## CH2CHCHCH2-precovered Ru(0001) (2.0 CH2CHCHCH2 per nm²) with adsorbed CH3CH2I, 1.02 nm² of surface per periodic cell
rev-vdW-DF2 results
shortest bond from adsorbate I to surface Ru: 2.69 Å
longest C-H bond length within the adsorbate: 1.11 Å
C-C bond length within the adsorbate: 1.50 Å
C-I bond length within the adsorbate: 2.33 Å